DFT results

Al₂Ga₂In₂AsSb₅ [No. 1] by r2SCAN meta-GGA -> cell volume per atom 30 Å3/atom
Ga₂LaAg₃O₆ [No. 12] by DFT (PBEsol) -> cell volume per atom 14 Å3/atom
MoPt3 [P63/mmc] by r2SCAN+rVV10 -> heat of formation -0.3 eV per atom
GaTi₂N [No. 160] by DFT-LDA -> D(E) averaged from about 0.2 eV below to about 0.2 eV above EF 0.472 states/eV per atom, mean Fermi speed 3.249 10⁵ m/s
MgAg2Zn6 [C2/m] by HISS -> computed energy band gap 0.0 eV
W₁₄TaZr [No. 65] by BEEF-vdW -> D(E) averaged from about 0.4 eV below to about 0.4 eV above EF 0.417 states/eV per atom
K₂CsI₂Br [No. 65] by DFT (PBEsol) -> average electron effective mass 0.36 m₀
BiSbIn2O6 [R3] by HSE12s -> computed energy band gap 4.1 eV
ordered Hg₀.₅Mg₀.₅Se [No. 122] by DFT (PBEsol) -> theoretical density 5.779 g cm⁻³, mean nearest-neighbour (NN) spacing 2.592 Å, a-axis lattice constant 6.011 Å, cell length c 12.18 Å, mean Mg–neighbor distance (4 nearest neighbors) 2.570 Å
Tl₂Pd [No. 140] by BEEF-vdW -> D(E) averaged from about 0.4 eV below to about 0.4 eV above EF 0.425 states/eV per atom
(110)-oriented ordered SnAs₀.₈P₀.₂ surface [No. 139], d_slab = 11.3 Å by DFT (PBEsol) -> surface energy 0.4 J m-2
(112̄0)-oriented PtCs₂F₆ surface [No. 164], d_slab = 6.2 Å by TM (remark: doubtful: it includes the strain energy of another functional's geometry) -> surface energy 0.3 J m-2
Ru2CoNi2Al3 [R3m], (11-20) surface, 4.1 Å film by BLYP -> D(E) averaged from about 0.2 eV below to about 0.2 eV above EF 0.946 states/eV per atom, spin polarization ratio near the Fermi energy -23.75 %, highest spin moment of any atom 1.736 Bohr magnetons
(100)-oriented GaNi₂La₂ surface [No. 127], d_slab = 7.2 Å by HSE06 hybrid DFT -> work function φ 2.5 eV
Nb5Ga3 [I4/mcm], (101) surface, 6.8 Å film by r2SCAN+SOC -> D(E) averaged from about 0.2 eV below to about 0.2 eV above EF 0.801 states/eV per atom
PdWSi [No. 62] by DFT (PBEsol) -> a-axis lattice constant 6.082 Å, b 3.814 Å, cell length c 7.291 Å, theoretical density 12.50 g cm⁻³, mean nearest-neighbour (NN) spacing 2.409 Å, mean W–neighbor distance (15 nearest neighbors) 2.896 Å